When valence-band holes in orthorhombic Ca2Sb2Zn [No. 36] is calculated with HSE06 + spin-orbit coupling, the Seebeck coefficient at 900 K (doping 1e+18 per cm³) is 72 μV/K, the Seebeck coefficient at 900 K (doping 1e+19 per cm³) is 307 μV/K and the Seebeck coefficient at 900 K (doping 1e+20 per cm³) is 164 μV/K.

When n-type carriers in tetragonal FePtSb2Ti2 [No. 122] is calculated with r2SCAN + spin-orbit coupling (remark: The undoped crystal's own electrons and holes change the coefficient by 10 μV/K or more up to 10¹⁹ per cm³ at 900 K, and the second set's often at heavier doping and lower temperature too. Those values hang on the gap, and on giving electrons and holes the same relaxation time. HSE06 gives these bands a gap of 1.55 eV), the Seebeck coefficient at 900 K (doping 1e+18 per cm³) is -227 μV/K, the Seebeck coefficient at 900 K (doping 1e+19 per cm³) is -546 μV/K, the Seebeck coefficient at 900 K (doping 1e+20 per cm³) is -382 μV/K and the Seebeck coefficient at 900 K (doping 1e+21 per cm³) is -206 μV/K.

When holes in Pb5Zr2Ti3O15 [Pmm2] is calculated with r2SCAN + spin-orbit coupling, the Seebeck coefficient at 900 K (doping 1e+18 per cm³) is 632 μV/K, the Seebeck coefficient at 900 K (doping 1e+19 per cm³) is 434 μV/K, the Seebeck coefficient at 900 K (doping 1e+20 per cm³) is 242 μV/K and the Seebeck coefficient at 900 K (doping 1e+21 per cm³) is 103 μV/K.

When n-type carriers in rhombohedral CdSe [No. 160] is calculated with HSE06 + spin-orbit coupling, the Seebeck coefficient at 900 K (doping 1e+18 per cm³) is -365 μV/K, the Seebeck coefficient at 900 K (doping 1e+19 per cm³) is -182 μV/K and the Seebeck coefficient at 900 K (doping 1e+20 per cm³) is -61 μV/K.